First-principles data

| Formula | Case | Method | Remark | Result |
|---|---|---|---|---|
| Si(100)-(2×1), with one F on each dimer atom | etch step (*Ge)SiF3 + *Ge-F → *Ge + *Ge + SiF4(g) (SiF4 leaving, with a neighbour's F; once the site has reacted with 2 F2; Ge in place of three of the site's Si neighbours), 1.18 nm² cell | transition-state theory on HSE06-D3(BJ)//r2SCAN+rVV10 | r2SCAN+rVV10 missed its lab check on barriers | log10 of the rate constant for crossing the barrier (in s⁻¹) at 25 °C 2.5; log10 of the rate constant for crossing the barrier (in s⁻¹) at 250 °C 7.0; log10 of the rate constant for crossing the barrier (in s⁻¹) at 600 °C 9.4 |
| α-cristobalite SiO2(101) terminated by 4.9 non-geminal single silanol groups per nm² | reaction O-H* + SiMe3(OMe) → O-SiMe2(OMe)* + CH4 (first ligand exchange), surface cell area 1.63 nm² | transition-state theory on ωB97M-V//r2SCAN+rVV10 with a CCSD(T) cluster correction | r2SCAN+rVV10 missed its lab check on barriers | lg(k/s⁻¹), adsorbed state → TS, at 100 °C -15.9; lg(k/s⁻¹), adsorbed state → TS, at 200 °C -10.1; lg(k/s⁻¹), adsorbed state → TS, at 300 °C -6.3; lg(k/s⁻¹), adsorbed state → TS, at 400 °C -3.6 |